DFT results

transition-state theory on PBEsol gives a single Rh adatom at a close-packed step of Rh(100) (remark: the same calculation in r2SCAN+rVV10 missed its lab check on barriers) a hop frequency per pathway on the terrace at 25 °C of 3.9e-06 s⁻¹, a hop frequency per pathway on the terrace at 100 °C of 0.015 s⁻¹, a hop frequency per pathway on the terrace at 250 °C of 180 s⁻¹ and a hop frequency per pathway on the terrace at 400 °C of 34000 s⁻¹. transition-state theory on RPBE with PBEsol's prefactor gives a lone copper adatom at an A step on Cu(111) whose edge has cobalt in every second site (remark: the same calculation in r2SCAN+rVV10 missed its lab check on barriers; the added element's arrangement is assumed; only a scale, as the barrier is under 3 kT) a hop frequency per pathway on the terrace at 25 °C of 1.3e+11 s⁻¹, a hop frequency per pathway on the terrace at 100 °C of 2.3e+11 s⁻¹, a hop frequency per pathway on the terrace at 250 °C of 4.2e+11 s⁻¹ and a hop frequency per pathway on the terrace at 400 °C of 6e+11 s⁻¹.